First-principles data

Compound	Symmetry	System	Functional	Remark	Result
Pd2Te2SeS	-	sheet	rVV10	doubtful	workfunction 6.11 eV
tetragonal RbAgI$_2$	I$\bar{4}$m2	-	HSE06	-	a 4.578 angstrom; cell parameter along the c axis 15.33 angstrom
triclinic Ag$_4$Hg$_2$Sn$_2$SeS$_7$	P1	-	r2SCAN	-	average distance from S to its 4 nearest neighbors 2.527 angstrom
monoclinic TiWO$_5$(010) surface	Cm	3.8 Å thick layer	r2SCAN	-	E$_{vac}$ − E$_{CBM}$ 4.14 eV